DFT results

SiCl4 on β-Si3N4(0001) with surface coverages of 6.0 NH2/nm² and 6.0 NH/nm², coverage 0.67 per nm², intact | HSE06-D3//r²SCAN+rVV10 (remark: not checked against measurements) | binding energy to the surface (negative if bound) -0.65 eV
HCHO adsorbate on a clean CoSi2(111) substrate ending in a Si/Co/Si trilayer, coverage 0.91 per nm², intact | r²SCAN+rVV10 (remark: not checked against measurements) | binding energy to the surface (negative if bound) -1.60 eV
(benzene)(1,3-cyclohexadiene)ruthenium adsorbed on bare Co(0001), coverage 1.19 per nm², intact | r²SCAN+rVV10 (remark: this method missed its lab check; partly dissociated, with a bond stretched by over 18%) | binding energy to the surface (negative if bound) -1.35 eV
N2 on TiN(111) capped by 1 ML O in the N lattice sites of the next layer, coverage 1.08 per nm², intact | r²SCAN+rVV10 (remark: not checked against measurements; an idealized termination) | binding energy to the surface (negative if bound) -0.11 eV
atomic Cl adsorbed on bare monoclinic HfO2(001), coverage 0.95 per nm² | rev-vdW-DF2//r²SCAN+rVV10 (remark: not checked against measurements; the surface is metastable, as it has a lower form; a bond of the surface opens) | binding energy to the surface (negative if bound) -2.09 eV | energy of adsorption from half an isolated Cl2 molecule -0.68 eV
SiHCl3 precursor or reactant on a fluorinated monoclinic ZrO2(-111) surface with 18.0 fluorine atoms per nm², coverage 0.75 per nm², intact | HSE06-D3//r²SCAN+rVV10 (remark: not checked against measurements; the surface is metastable, as it has a lower form) | binding energy to the surface (negative if bound) -0.58 eV
SiCl4 on Si(111) whose top Si atoms each carry one F, coverage 0.87 per nm², intact | RPA+rSE@PBEsol//r²SCAN+rVV10 (remark: not checked against measurements; an idealized termination) | binding energy to the surface (negative if bound) -0.25 eV
EtNH2 adsorbed on amorphous Al2O3 with 7.2 OH per nm², coverage 0.90 per nm², intact | rev-vdW-DF2//r²SCAN+rVV10 (remark: not checked against measurements; one small patch, and a learned potential made the glass; the surface is metastable, as it has a lower form) | binding energy to the surface (negative if bound) -1.37 eV